## Zn2Cd2S2SeTe (C2), (1+1) SL
PBEsol results
conduction-band effective mass: 0.10 m_0

## InGaAl2N3P (R3m), 2 + 2 superlattice
r²SCAN results
volume per atom: 13.9 A^3/atom

## MgCdZnHgSe4 (Pmm2), (1+1) SL
PBEsol results
conduction-band effective mass: 0.06 m_0

## PdPtB (Pmn21), (1+1) SL
MACE-MPA-0 (machine-learned potential) results
remark: doubtful: it relaxed to a cell whose proportions differ from the given one's by over 8%
E_form: -0.28 eV/atom

## AgGaS2 (P-4m2)
TPSS results
theoretical bandgap: 0.78 eV
experimental value: AgGaS2 (I-42d): band gap 2.73 eV (direct)

## Mg3ZnSe2S2 (Cmm2), (1+1) SL
WC results
strong-absorption onset (α = 10 μm⁻¹): 3.455 eV
reflectance at 589 nm: 18.82 %
real refractive index (589 nm): 2.533
imaginary part of the refractive index at 589 nm: 0.001
real refractive index (193 nm): 2.205
imaginary part of the refractive index at 193 nm: 1.622

## CsRb3Pt2Bi2Sb2 (Cm), (2+2) SL
vdW-DF results
remark: doubtful: it includes the strain energy of another functional's geometry
E_form: -0.48 eV/atom

## Fe4MnCoPt2 (P-6m2), (1+1) SL
r²SCAN results
remark: doubtful
E_form: -0.05 eV/atom

## LuSe2 (P4/nmm)
LDA results
theoretical bandgap: 0.00 eV

## FeCoPt2Ni2 (P-6m2), 1 + 1 superlattice
PBEsol results
volume per atom: 12.3 A^3/atom

## Ti2SnC MAX phase (P63/mmc)
LDA results
average DOS within approximately ±0.4 eV of the Fermi level: 0.509 states/eV per atom

## SrCaAgMg (Pm), (1+1) SL
PET-MAD-S 1.6 (machine-learned potential) results
arithmetic mean of the Voigt and Reuss shear moduli: 10.52 GPa
E_VRH: 27.66 GPa
ω_max(Γ) of the simulation cell: 210.1 cm⁻¹
polycrystalline Poisson's ratio ν (Hill average): 0.314
longitudinal acoustic velocity (polycrystalline average): 3.428 km/s
transverse acoustic velocity vT in polycrystalline form: 1.784 km/s

## CdAs2 (I4122)
r²SCAN results
elastic tensor component C44: 33.67 GPa
polycrystalline Poisson's ratio ν (Hill average): 0.288

## TiCu2Al (P4/mmm)
r²SCAN results
net magnetic moment μ: 0.24 Bohr magnetons per atom

## ordered Zr0.5Ti0.5S (Pmma), (1+1) SL
PBEsol results
volume per atom: 15.8 A^3/atom

## TaNbCo (P4/nbm), (2+2) SL
r2SCAN+rVV10 results
average DOS within approximately ±0.4 eV of the Fermi level: 0.898 states/eV per atom